stillwellite-type lead borophosphate, neutral missing oxygen atom (V_O) (next to 1 P), 24 atoms per supercell, pure elements as reference; SevenNet-0 (machine-learned potential); energy of formation: 4.19 eV
monoclinic ordered Ge0.2Si0.8O2 (space group Cm, monoclinic), fluorine on the oxygen site (F_O) (site 3 of 7), substitution level 1/20; r2SCAN+D3(BJ); ΔE_sub: 3.15 eV
CoPt2Ni, (100) film, about 9 Å thick ({110} on the underlying tetragonal axes); HSE06 hybrid DFT; magnetic moment: 0.99 μB/atom
tetragonal MgZr12Al3 (space group P4/mmm, tetragonal), tin on the aluminum site (Sn_Al) (site 1 of 2), substitution level 1/6; r2SCAN meta-GGA; density of states within about 0.4 eV of the Fermi energy: 0.884 states/eV per atom
hexagonal In2Se (indium(I) selenide) (space group P63/mmc, hexagonal), (0001)-oriented surface, t_film = 5.6 Å; HSE06+BSE; ground-state direct-exciton binding energy: 0.538 eV
cubic MnHfF6 (space group Fm-3m, cubic), tantalum on the hafnium site (Ta_Hf), substitution level 1/4; r2SCAN+rVV10; M_tot per cell: 21 μB; maximum local spin moment: 4.435 μB
cubic ordered Rb0.5K0.5Cl (space group Fm-3m, cubic); DFT (PBEsol) (remark: without LO-TO splitting); top zone-centre optical mode: 134 cm^-1
Sr7CaRu4Ga4 (space group R3m); HSE06 hybrid DFT; calculated energy band gap: 0.00 eV
monoclinic Pt2Ni3CuAl6 (space group Cm, monoclinic), gallium on the platinum site (Ga_Pt) (next to 8 Al, 1 Cu, 4 Ni and 1 Pt), substitution level 1/6; r2SCAN meta-GGA; density of states within about 0.4 eV of the Fermi energy: 0.266 states/eV per atom
orthorhombic Sc5Si2Te2 (space group Cmce, orthorhombic), (001)-oriented surface, t_film = 10.8 Å; r2SCAN meta-GGA; surface energy: 1.15 J/m^2
monoclinic InAl2BP4 (space group Pm, monoclinic), neutral antisite indium on the boron sublattice (In_B), calculated in a cell of 32 atoms; GW (G0W0 from r2SCAN); calculated largest gap near E_F: 1.648 eV; calculated energy separation between the highest filled and lowest empty states: 1.648 eV
Pb2CdSeTe2 (space group Imm2), (010) surface, 6.2 Å film; r2SCAN+SOC (remark: doubtful: it includes the strain energy of another functional's geometry); surface energy: 0.12 J/m^2